Computed values

Crystal & System & Method & Remark & Result \\
\hline
clean Si(001)-2×1 & reaction AsH3(g) → AsH2* + H* (dissociative adsorption) at neighbouring atoms of two dimers in one row (bare Si and bare Si), 2.36 nm² cell & r2SCAN+rVV10 & not checked against measurements & adsorption energy of the reactant before it reacts (negative values mean binding) -1.01 eV \\
α-cristobalite SiO2(101) with 4.9 single silanols per nm² & reaction O-SiH2I* + H2O → O-SiH2(OH)* + HI (co-reactant's ligand exchange; following O-H* + SiH2I2 → O-SiH2I* + HI; the grafted Si is bonded to one O of the surface), 1.63 nm² cell & HSE06-D3(BJ)//r2SCAN+rVV10 & not checked against measurements & adsorption energy of the reactant before it reacts (negative values mean binding) -0.72 eV; reaction energy with both reactants and products at infinite separation -0.31 eV; E(adsorbed products) − E(separated reactants), before desorption -0.68 eV; energy required to desorb the gaseous product 0.38 eV \\